Calculated properties

Calculations on orthorhombic BiSbS2I2 in Pmn2_1, #31 with r²SCAN+D3(BJ) yield a calculated band gap of 1.88 eV.
With HISS, we obtain for the (100) face of tetragonal MgAc2O4 (magnesium actinium oxide) in I4/mmm, #139 (3.9 Å film) a calculated band gap of 4.22 eV.
With r²SCAN+D3(BJ), we obtain for the (100) face of orthorhombic BaMg2O3 (barium magnesium oxide) in Immm, #71 (7.1 Å film) a calculated band gap of 3.22 eV.
Calculations on the (10-10) face of trigonal Y-Zn-Ga compound Y3ZnGa2 in P-3m1, #164 (12.9 Å film) with DFT (PBEsol) yield a calculated band gap of 0.00 eV.